First-principles data

Sr6Rh2Ag in P-31m by DFT-PBEsol -> density of states within about 0.4 eV of the Fermi level 0.571 states/eV per atom
Ca2BiS (11-20) in R-3m, 4.0 Å thick layer by DFT (LDA) (remark: doubtful) -> density of states within about 0.2 eV of the Fermi level 0.121 states/eV per atom
La3Al2Sn2 (0 1 0) in Immm, 6.8 Å thick layer by DFT-r2SCAN -> work function 3.5 eV
FeCo7Pd4 in P3m1 by DFT-r2SCAN (remark: doubtful: it includes the strain energy of another functional's geometry) -> formation energy 0.1 eV per atom
In5GaP4Sb2 in Cm, neutral vacant In site (VIn) (site 1 of 5), 36-atom supercell, elemental reference states by GAM (remark: doubtful: it includes the strain energy of another functional's geometry) -> formation energy 0.9 eV
Zr3Zn2O (0 0 1) in P4_132, 5.4 Å thick layer by DFT (LDA) -> density of states within about 0.2 eV of the Fermi level 0.859 states/eV per atom
La3Y3P2As4 in C2 by DFT-r2SCAN -> volume 27 Å³ per atom
SrPtSn3 in Fmm2 by BEEF-vdW -> volume 28 Å³ per atom